Calculated properties

Formula, Symmetry, Case, Functional, Remark, Result
fourth intermediate in the aqueous cleavage of the Si-N bond of Si(NH2)2F-NHSiH3 (a cluster model of silicon nitride) by H2O2 (keeping its O-O bond), -, "3 further explicit waters, etchant at 1 mol/L, associative path; at this point: adduct", B3LYP-D4/C-PCM, -, interatomic distance r(Si-N) for the bond to the departing group 1.727 Å; length of the new Si-O bond 1.664 Å; entering group–reaction centre–leaving group bond angle 126 degrees
amorphous HfO2 surface with an OH density of 6.7 nm⁻², -, "reaction O-H* + Hf(NMe2)4 → O-Hf(NMe2)3* + HNMe2 (Hf(NMe2)4 = tetrakis(dimethylamido)hafnium) at a full inhibitor layer of trimethoxy(propyl)silane (bound by Si(nPr)(OMe)3 + H* → SiC5H13O2* + CH4O; 2.5 per nm²), 1.19 nm² supercell", optB88-vdW//r²SCAN+rVV10, not checked against measurements; one patch of a glass that a learned potential made, "final-state energy with products adsorbed, relative to reactants at infinite separation 0.44 eV; net reaction energy with reactants and products at infinite separation 0.30 eV"
gas-phase dissociative ionization e⁻ + C2H3F → CH2=CF⁺ + H + 2 e⁻, -, parent molecule: fluoroethylene, CCSD(T)//ωB97X-D3(BJ), -, thermodynamic threshold energy at 0 K 13.61 eV
bare W(110), -, "reaction Hf(OiPr)4 → C12H27HfO4* + H* (by C-H scission; Hf(OiPr)4 = tetraisopropoxohafnium) at a full inhibitor layer of butanethiol (bound by BuSH → C4H9* + S* + ½ H2; 2.7 per nm²), less one molecule per cell,, 1.48 nm² cell, gas at 10 Pa", transition-state theory on optB88-vdW//r²SCAN+rVV10, "not checked against measurements; a higher saddle may lie on the way; an unconfirmed saddle; no path to this product was searched; the inhibitors move aside, over an unknown barrier; with estimated vibrations", common logarithm of the rate coefficient for the reverse process (per second) at 250 °C 1.2
pseudomorphic Pb/TaC(100) with a clean substrate surface, -, -, RPBE, the same calculation in r2SCAN+rVV10 missed its lab check on wetting, "wetting energy per atom for monolayer 1 (relative to unstrained bulk metal, negative if wetting is favorable) 0.16 eV; Δγ = (E_ML/sub − E_sub − N E_bulk)/A 0.26 J/m^2; average energy per atom to desorb the whole first monolayer as free atoms 2.34 eV"
amorphous WO3 with 4.1 OH/nm² (model of the native oxide on W), -, "reaction Hf(NMe2)4 → HfC8H24N4(H2)* (in which the surface's O-H bond parts, with what it took from the surface in brackets; Hf(NMe2)4 = tetrakis(dimethylamido)hafnium) at a full inhibitor layer of acetic acid (bound by AcOH + OH* → C2H3O2* + H2O; 3.4 per nm²), less one molecule per cell,, 1.46 nm² supercell, gas pressure 10 Pa", transition-state theory on rev-vdW-DF2//r²SCAN+rVV10, not checked against measurements; one patch of a glass that a learned potential made; with estimated vibrations, "log10 of the site-normalised net rate (s⁻¹) at 150 °C, parallel reactions not considered -0.7; log10 of the site-normalised net rate (s⁻¹) at 250 °C, parallel reactions not considered -1.6; log10 of the site-normalised net rate (s⁻¹) at 350 °C, parallel reactions not considered -2.2"
(101) surface of α-cristobalite SiO2 with a single-silanol density of 4.9 nm⁻², -, "Ta atom (in C2H5Cl3Ta; bonded to C and 3 Cl, and to 2 O of the surface) of the adsorbed product of the step O-TaCl4* + BEt3 → O-TaEtCl3* + BEt2Cl (earlier: TaCl5 binds at O-H and loses Cl as HCl), adsorbate coverage of 0.61 per nm²", r²SCAN ΔSCF on r²SCAN+rVV10 geometries, "its lab check passed, but had no case like this; its calibration, in a metal, may not carry over; the product may have lower forms; less sure for a transition metal in a compound", Ta 4f7/2 XPS peak position on a binding-energy scale zeroed at the adsorbate-free surface's vacuum level and calibrated with one measured line 32.69 eV
amorphous In-Ga-Zn oxide (In:Ga:Zn = 1:1:4), -, "O atom (bonded to 1 Ga and 2 Zn; 3.59 Å from the defect) at an O vacancy holding one H (charge +1; as H on metal; the missing O was bonded to 1 In and 3 Zn; nearest metals Zn at 1.7 Å, Zn at 1.9 Å, In at 2.2 Å, Zn at 2.5 Å and Ga at 3.6 Å)", HSE06 on r²SCAN geometries, "such values missed their lab check; a learned potential made the glass; the sign means little, as η is near 1", ¹⁷O NMR quadrupolar coupling parameter C_Q -4.91 MHz
"Zn-doped Ir(100) (one substitutional dopant, site 1.8 Å below the surface)", -, -, rev-vdW-DF2, "this method missed its lab check on pure metals; the real surface reconstructs, unlike this one", "substitution energy E_sub (Zn on the Ir site, elemental solid reference states) 0.07 eV; solute segregation energy (zero at the corresponding site 3.8 Å deep, negative where this site is more stable) 0.01 eV"
amorphous In-Ga-Zn-O (In:Ga:Zn = 5:1:6), -, "Zn atom (bonded to 4 O; 3.81 Å from the defect) at an O vacancy (charge +2; the missing O was bonded to 4 In; nearest metals In at 1.7 Å, In at 2.1 Å, In at 2.3 Å, In at 2.5 Å and Zn at 3.2 Å)", DFT-r2SCAN, such values missed their lab check; a learned potential made the glass; includes a lasting rearrangement of the glass, ⁶⁷Zn quadrupolar coupling constant C_Q -31.3 MHz; asymmetry η_Q of the quadrupole coupling tensor 0.68
a-InGaZnO4 model prepared by cooling at 3 K/ps, -, "Ga atom (bonded to 5 O; 3.16 Å from the defect) at an O vacancy holding one H (charge -1; as H on metal; the missing O was bonded to 2 Ga and 2 Zn; nearest metals Zn at 1.3 Å, Zn at 1.6 Å, Ga at 2.3 Å, In at 2.8 Å and Ga at 3.2 Å)", DFT-r2SCAN, "such values missed their lab check; a learned potential made the glass; it may ionize in a larger cell; metals trap two of the electrons, and in HSE06 such forms are almost never as stable as charge +1", C_Q(⁷¹Ga) -10.0 MHz; asymmetry η_Q of the quadrupole coupling tensor 0.16
neutral Co atom interacting with a neutral Br atom in vacuum, -, "energy: CM frame, scattering: classical, potential: repulsive part, state: lowest found", scalar-relativistic LDA, not checked against measurements, σ_MT(E = 100 eV) 3.61 Å²; σ_MT(E = 300 eV) 2.31 Å²; σ_MT(E = 1000 eV) 1.27 Å²; σ_MT(E = 3000 eV) 0.646 Å²
MoOF4(ads) → MoF4(ads) + O(ads) on the Mo(321) surface, -, -, harmonic transition-state theory on r²SCAN+rVV10//rev-vdW-DF2, "the same calculation in rev-vdW-DF2 missed its lab check on barriers; it probably has a faster way to split; no saddle, as the path falls straight to the products", "lg(k_fwd/s⁻¹) at 200 °C 11.3; lg(k_fwd/s⁻¹) at 300 °C 11.5; lg(k_fwd/s⁻¹) at 400 °C 11.6; log10 of the reverse rate constant in s⁻¹ at 300 °C, per site at unit coverages 1.3; reactive sticking coefficient at 300 °C (log10) 0.0"
Mg in place of Al at the 180° domain wall on (21-30) in wurtzite AlN, -, "an IDB* with a kink every 2½ cells, whose step moves those kinks, at -2% biaxial strain across the polar axis, charge -1, one defect per 81 Å² of wall", PBEsol on r²SCAN+rVV10 geometries, "not checked against measurements; uncorrected for its images' field, which can attract the wall", "migration barrier for the domain-wall step through the defect, easier direction 1.058 eV; ΔE‡ of the domain-wall step through the defect, harder direction 1.069 eV; overall DW propagation barrier across the defect site (easier direction) 1.327 eV; largest overall uphill energy for the domain wall to get past the defect, harder of the two directions 1.358 eV"
4H-silicon carbide, -, "nickel in an interstitial position (Ni_i), M_tot = 1 μ_B at q = +1, M_tot = 0 μ_B at q = 0", DFT-r2SCAN, such energies were too low in their lab check, "vertical photoluminescence energy for electron capture at charge +1 2.02 eV; vertical optical ionization energy, hole to the valence band, initial charge state +1 0.59 eV"
gaseous GeH(OH)2⁻, -, "singlet, anion of: hydridodihydroxogermanium", ωB97X-D3(BJ), -, ZPE 0.905 eV; min. harmonic vib. freq. 189 cm^-1; largest harmonic wavenumber 3895 cm^-1
(0001)-oriented wurtzite Al0.67Sc0.33N between shorted (110)-oriented tungsten electrodes, -, "8 cation monolayers, alloy ordered with zigzag chains of the minor cation, misfit taken up by straining the bcc W, atomically abrupt interfaces, no domain walls", r²SCAN+rVV10, this method missed its lab check; includes any change in the interface's bonding, "electron barrier change ΔΦ_n upon polarization switching (away from the electrode minus toward it) -0.51 eV; Δφ_Bn on switching P from pointing toward the electrode to pointing away from it, scaled to the thick-film limit -0.49 eV; λ_eff -0.021 Å"
gas-phase dissociative ionization e⁻ + CH2tBu → tBu⁺ + CH2 + 2 e⁻, -, parent molecule: neopentyl radical, PBE0-D3(BJ)//ωB97X-D3(BJ), not checked against measurements, thermodynamic threshold energy at 0 K 10.65 eV
"bare Si(100), with buckled dimers (p(2×2))", -, "band of the skeletal bend at N bonded to two C, Hf and Si (mixed with the skeletal bend at Si bonded to N and three Si; Hf-N stretch of N bonded to two C, Hf and Si; one mode per cell) at the reacting site after the step Hf(NEtMe)4 → Hf(NEtMe)3* + NEtMe*, 1.2 nm² cell", r²SCAN+rVV10, "not checked against measurements; this method's intensities are noisy on Si and Ge, and weak ones by twofold or more; the product may have lower forms", IR band intensity per simulation cell (electric field along the surface normal) 0.0 km/mol
a Si dangling bond (backed by two Si and one O) near the interface of HfO2/SiO2 on Si(001), -, "0.5 Å into the Si from interface 4, the lower (001) face of Si against SiO2, total charge -1, reaction: Si-H + H in a bond of the channel → bare Si + H2", DFT-r2SCAN, one path at one site in one model; the bonds that change differ from those named; the same calculation in HSE06 missed its lab check, "energy of the initial state relative to the neutral dangling bond alone, H2 in the gas and an electron at the conduction edge of Si -0.70 eV; energy of the transition state relative to the neutral dangling bond alone, H2 in the gas and an electron at the conduction edge of Si 0.71 eV"
gaseous Ga(AsH3), -, name: (arsine)gallium, binary-encounter-Bethe (BEB) theory on Hartree-Fock orbitals with an ωB97M-V threshold, not checked against measurements, total electron ionization cross section at 50 eV 9.90 Å²; total electron ionization cross section at 70 eV 9.62 Å²; total electron ionization cross section at 100 eV 8.76 Å²; total electron ionization cross section at 200 eV 6.48 Å²; total electron ionization cross section at 500 eV 3.75 Å²; total electron ionization cross section at 1000 eV 2.30 Å²
neutral C atom interacting with a neutral Ag atom in vacuum, -, "lowest state found, referenced to the free atoms", scalar-relativistic CCSD(T), not checked against measurements, potential energy of interaction with the atoms 0.15 Å apart 9285.9 eV; potential energy of interaction with the atoms 0.2 Å apart 5471.1 eV; potential energy of interaction with the atoms 0.25 Å apart 3438.4 eV; potential energy of interaction with the atoms 0.3 Å apart 2249.1 eV; potential energy of interaction with the atoms 0.35 Å apart 1531.9 eV; potential energy of interaction with the atoms 0.4 Å apart 1085.3 eV
neutral He atom interacting with a neutral Mg atom in vacuum, -, "lowest-energy state found, separate α and β spatial orbitals", scalar-relativistic r²SCAN, -, N_α − N_β at R = 3.25 Å 0.00
C, Fd-3m, "interstitial C next to interstitial C, charge +1, C2h symmetry, local vibrational mode: the 3rd highest of 5 found about its light atoms, shared by the defect's C and C", PBEsol at r²SCAN's lattice, "the defect has a further local mode, which wasn't calculated", harm. freq. 1736 cm^-1